DFT results

Crystal; Symmetry; Method; μ_Hf [μB]; μ_Cu [μB]
Hf2CuAl3; P63/mmc; DFT-r2SCAN; 0.35; 0.03